First-principles data

We ran DFT (r2SCAN) on an O atom (bonded to 3 In and 1 Ga; 3.28 Å from the defect) at an O vacancy (charge 0; the missing O was bonded to 1 In, 1 Ga and 1 Zn; nearest metals Zn at 1.5 Å, Ga at 1.7 Å, In at 2.1 Å, Ga at 2.9 Å and Zn at 3.5 Å) in amorphous In-Ga-Zn oxide (In:Ga:Zn = 2:1:1) (remark: such values missed their lab check; a learned potential made the glass) and found that its quadrupole coupling C_Q of ¹⁷O is -2.28 MHz and its field-gradient asymmetry η is 0.62.

We ran scalar-relativistic r2SCAN on the rubidium–mercury neutral-atom pair in isolation (μ < 0 if Hg is δ−, lowest-energy electronic solution found) and found that its dipole moment (0.35 Å apart) is -2.74 D, its dipole moment (0.4 Å apart) is -1.80 D, its dipole moment (0.45 Å apart) is -0.67 D, its dipole moment (0.5 Å apart) is 0.15 D, its dipole moment (0.6 Å apart) is -3.11 D and its dipole moment (0.7 Å apart) is -4.51 D.

We ran transition-state theory on PBE0-D3(BJ) on the gas-phase reaction Zn(iPr)2 + HF → Zn(iPr)F + C3H8 (remark: not checked against measurements; the barrier from the reactants' complex may be much higher) and found that its log10 of the rate per molecule in s⁻¹ under 100 Pa of the co-reactant (200 °C) is 0.0, its log10 of the rate per molecule in s⁻¹ under 100 Pa of the co-reactant (300 °C) is 0.5 and its log10 of the rate per molecule in s⁻¹ under 100 Pa of the co-reactant (400 °C) is 0.9.

We ran HSE06-D3(BJ)//r2SCAN+rVV10 on the etch step (*N)2SiF2 + HCOOH(g) → (*N)SiF2(OCHO) + *NH (HCOOH breaking the Si-N back bond; once the site has reacted with 1 HF; the site also has a dative bond to *NH2) on β-Si$_{3}$N$_{4}$(0001) slab capped with 6.0 NH$_{2}$/nm² and 6.0 NH/nm² (cell area 1.50 nm²) and found that its calculated gap of the thin slab with its surface states (before the step) is 4.39 eV, its highest occupied level of the slab (before the step, relative to vacuum) is -5.19 eV, its lowest unoccupied level of the slab (before the step, relative to vacuum) is -0.80 eV and its calculated gap of the thin slab with its surface states (at the transition state) is 4.42 eV.